Simulation summary

Q: What does DD-r2SCAN + one-dimensional multiphonon theory with HSE06 coupling give for a zirconium substitutional on yttrium in cubic Y<sub>2</sub>O<sub>3</sub> (Y site type: 6 × O at mean 2.28 Å, spin polarization 1 μB at q = 0 and 0 μB at q = -1, metastable minimum used for q = -1) (remark: a lower electronic state was found; such values missed their lab check badly, and real capture can be far faster)?
A: The electron capture cross section by direct multiphonon emission at room temperature for the defect in charge state 0 is 3.6e-15 cm².

Task: estimate the BEEF-vdW on rescaled rev-vdW-DF2 geometries result for Ru substituting for one Al atom in the outermost atomic layer of Al-terminated NiAl(100) (remark: the same calculation in rev-vdW-DF2 missed its lab check on pure metals; the clean slab may be magnetic).
Answer: energy to replace one aluminum atom with ruthenium using the elemental solids as reservoirs 0.73 eV

Q: What does HSE06 on r2SCAN geometries give for an O atom (neighbours Zn at 2.00 Å (which has 4 O), In at 2.10 Å (6 O), In at 2.12 Å (5 O); 3.22 Å from the defect) at an O vacancy holding one H (charge +1; as H on metal; the missing O was bonded to 3 In and 1 Zn; nearest metals In at 2.1 Å, In at 2.2 Å, In at 2.6 Å, Zn at 3.3 Å and In at 3.4 Å) in a-InZnO (In:Zn = 5:1) (remark: such values missed their lab check; a learned potential made the glass)?
A: The ¹⁷O NMR quadrupolar coupling parameter C_Q is 4.98 MHz and the quadrupolar asymmetry is 0.55.

Task: estimate the r²SCAN result for a ruthenium substitutional on zinc in cubic ZnS.
Answer: distance between Ru and its nearest neighbor S in the +2 charge state 2.26 Å, displacement of Ru from the lattice site in charge state +2 0.05 Å, distance between Ru and its nearest neighbor S in the +1 charge state 2.30 Å, displacement of Ru from the lattice site in charge state +1 0.09 Å, distance between Ru and its nearest neighbor S in the -1 charge state 2.40 Å and displacement of Ru from the lattice site in charge state -1 0.01 Å

Task: estimate the r2SCAN molecular dynamics result for the recoil ejection of GeH2 from the surface of Si0.5Ge0.5(100)-(2×1), with one H on each dimer atom, then modified (added HCl: 2.4 per nm²) (kick along the outward normal to the group GeH2 as a whole, which has 2 Ge-Si bonds to the surface and whose Ge lies 3.18 Å below the highest atom, 1.22 nm² cell at 0 K, one trajectory after a recoil of 6.415 eV).
Answer: force on the GeH<sub>2</sub> group directed back towards the surface at 13.99 fs 2.85 eV/Å, force on the GeH<sub>2</sub> group directed back towards the surface at 27.19 fs 3.41 eV/Å, force on the GeH<sub>2</sub> group directed back towards the surface at 44.79 fs 3.30 eV/Å, force on the GeH<sub>2</sub> group directed back towards the surface at 71.19 fs 2.40 eV/Å, force on the GeH<sub>2</sub> group directed back towards the surface at 118.8 fs -0.12 eV/Å and force on the GeH<sub>2</sub> group directed back towards the surface at 176.91 fs 0.28 eV/Å

Q: What does r2SCAN-D4/SMD//B3LYP-D4 give for the Si-O hydrolysis step in acidic wet etching of SiO<sub>2</sub> (modeled by the Si(OSiH<sub>3</sub>)<sub>2</sub>F-OSiH<sub>3</sub> cluster) with aqueous H<sub>3</sub>O⁺ (microsolvated by 3 extra waters, 1 mol/L etchant, associative route) (remark: this method missed its lab check; probably too high, as the hydronium must stay beside the bond)?
A: The ΔG of the first intermediate (adduct) vs. separated reactants at 25 °C is 70.7 kJ mol⁻¹, the ΔG‡ of TS2 (2 H transfers) measured from the separated reactants at 25 °C is 82.5 kJ mol⁻¹, the Gibbs free energy change from the separated reactants to the second intermediate, an adduct, at 25 °C is 78.0 kJ mol⁻¹ and the relative free energy ΔG of the adduct INT3 at 25 °C with the separated reactants as reference is 79.5 kJ mol⁻¹.

Q: What does ωB97M-V/SMD//B3LYP-D4 give for the aqueous cleavage of the Si-N bond of Si(OH)F2-NHSiH3 (a cluster model of silicon nitride) by H3PO4 with H3O⁺ (3 further explicit waters, etchant at 1 mol/L, its parts already together, associative path) (remark: this method missed its lab check; ωB97M-V's Si-N barriers are far below those from measured etch rates)?
A: The gas-phase electronic contribution to the activation free energy at 25 °C is 10.0 kJ mol⁻¹, the implicit solvation contribution to the free energy barrier at 25 °C is -37.1 kJ mol⁻¹, the zero-point vibrational energy (ZPVE) contribution to the Gibbs energy of activation at 25 °C is 18.8 kJ mol⁻¹, the thermal contribution to the activation enthalpy (excluding zero-point energy) at 25 °C is -3.3 kJ mol⁻¹ and the entropic contribution (−TΔS‡) to the Gibbs free energy of activation at 25 °C is 62.9 kJ mol⁻¹.

Task: estimate the r2SCAN+rVV10 result for the reaction N-H* + MoO2Cl2 → N-MoO2Cl* + HCl (first ligand exchange) on aminated monoclinic HfO2(001), with 3.8 bridging NH2 and 3.8 bridging OH per nm² (in-plane supercell area 1.06 nm²) (remark: this method missed its lab check on barriers; a higher saddle may lie on the way; a lower path may exist; the path ends above the lowest product, and the step's own rise may be far lower).
Answer: effective energy barrier including the desorption step (largest climb from any state to any later state) 2.11 eV

Task: estimate the transition-state theory on HSE06-D3(BJ)//r2SCAN+rVV10 result for the reaction O-W(NtBu)2(NMe2)* + OH → O-W(NtBu)2(OH)* + NMe2 (ligand's substitution by a radical; following O-H* + W(NtBu)2(NMe2)2 → O-W(NtBu)2(NMe2)* + HNMe2; the grafted W is bonded to one O of the surface) on α-cristobalite SiO<sub>2</sub>(101) with 4.9 single Si-OH groups per nm² (in-plane supercell area 1.63 nm²) (remark: not checked against measurements; depends on whether the radical takes a hydrogen bond; the products lie above the transition state; the surface has already gained unpaired spins).
Answer: common logarithm of the rate constant in s⁻¹ for the adsorbed reactant to cross the barrier at 100 °C 8.5, common logarithm of the rate constant in s⁻¹ for the adsorbed reactant to cross the barrier at 200 °C 9.6, common logarithm of the rate constant in s⁻¹ for the adsorbed reactant to cross the barrier at 300 °C 10.3 and common logarithm of the rate constant in s⁻¹ for the adsorbed reactant to cross the barrier at 400 °C 10.8

Task: estimate the RPBE//rev-vdW-DF2 result for NH* → H* + N* on NH-precovered Ru(10-15) (8.9 NH/nm²) (slab cell with a surface area of 1.35 nm²) (remark: not checked against measurements; the layer rearranges into a higher form than its reference, and a lower one may exist).
Answer: surface reaction energy ΔE, each adsorbate in its own cell 0.02 eV

Task: estimate the G0W0@ωB97X-D3(BJ)//ωB97X-D3(BJ) result for gaseous SiMe2(CF3) (name: dimethyl(trifluoromethyl)silicon) (remark: not checked against measurements).
Answer: BE of occupied level 7 (levels counted from the highest, degeneracies grouped) 14.8 eV, BE of occupied level 8 (levels counted from the highest, degeneracies grouped) 14.9 eV, BE of occupied level 9 (levels counted from the highest, degeneracies grouped) 15.0 eV, BE of occupied level 10 (levels counted from the highest, degeneracies grouped) 15.2 eV, BE of occupied level 11 (levels counted from the highest, degeneracies grouped) 15.4 eV and BE of occupied level 12 (levels counted from the highest, degeneracies grouped) 15.4 eV

Task: estimate the LAK on r2SCAN geometries result for an O atom (bonded to 2 In and 1 Ga; 2.49 Å from the defect) at an O vacancy (charge +2; the missing O was bonded to 3 In and 1 Ga; nearest metals Ga at 2.3 Å, In at 2.3 Å, In at 2.4 Å, In at 2.7 Å and Ga at 2.9 Å) in a-InGaO (In:Ga = 1:2) (remark: such values missed their lab check; a learned potential made the glass).
Answer: ¹⁷O NMR quadrupolar coupling parameter C_Q 5.84 MHz